clean Ge(111) 2×2 surface with Ge adatoms, reaction H2S(g) → SH* + H* (dissociative adsorption; SH goes to the Ge adatom and H to the Ge rest atom) at an adatom and the nearest rest atom (bare Ge and bare Ge), surface supercell of 1.66 nm²
functional: r2SCAN+rVV10
r(S-Ge), bond formed, in the product geometry: 2.26 Å
r(H-Ge), bond formed, in the product geometry: 1.54 Å